Simulation summary

compound  space group  system  method  average DOS within approximately ±0.4 eV of the Fermi level [states/eV per atom]
lanthanum nickel iridium germanide (La$_{2}$Ni$_{3}$IrGe$_{4}$)  P4mm  -  HSE12  0.417
silver indium selenide (AgInSe$_{2}$)  R-3m  -  r²SCAN  0.298
intermetallic Ca$_{2}$Au$_{4}$AgAl$_{3}$  C222  In on the Al site (5-fold site), 1 out of 9  r²SCAN  0.391
1T-PtSe2  P-3m1  Sb substituting for Pt, 1 in 9  optB88-vdW  0.273